compound	symmetry	case	method	remark	result
Hg₅BeSe₂Te₄	#156	-	PBEsol	-	formation energy per atom -0.16 eV per atom
Ba₂F₅	#72	-	HSE12	-	calculated VBM–CBM gap 0.00 eV
W₃Ta	#123	-	r2SCAN	-	ρ 18.57 g/cm3; average nearest-neighbor distance ⟨dNN⟩ 2.771 angstrom; unit cell dimension a 4.524 angstrom; length of lattice vector c 3.200 angstrom; Ta-site bond length averaged over the 8 nearest neighbours 2.771 angstrom
La₄O	#221	-	r2SCAN+rVV10	-	volume 27.7 Å3/atom
KYRuH₆	#216	-	revTPSS	-	formation energy per atom -0.37 eV per atom
Y2C3N6	C2/m	-	v2-sregTM	-	calculated lowest direct band-gap energy E_dir 2.626 eV
WPd₃In₂	#123	-	PET-OMat-S (machine-learned potential)	-	volume 17.0 Å3/atom
Ti₃Mo₃C₄N₂	#99	-	r2SCAN	-	near-Fermi-level density of states (DOS, window half-width ≈ 0.4 eV) 0.464 states/eV per atom
Sr₂PdO₄	#65	-	HSE06	doubtful	hole eff. mass (directional harmonic avg.) 1.300 m₀
BeLi₂Cl₄	#121	-	r2SCAN	-	electron effective mass 0.49 m₀
InGa2B2As5	R3m	-	PET-OMAD-S (machine-learned potential)	-	modulus of rigidity (Hill average) 41.35 GPa; polycrystalline Young's modulus (Hill) 105.0 GPa; elastic tensor component C11 122.0 GPa; elastic tensor component C12 45.26 GPa; elastic tensor component C13 45.03 GPa; elastic tensor component C33 179.2 GPa
Mg₃Nb₂O₈	#12	-1.5% uniaxial deformation along [001]	HISS	-	calculated lowest direct band-gap energy E_dir 7.094 eV; strain energy 1.295 meV atom⁻¹; uniaxial stress σ (positive in tension) -2.367 GPa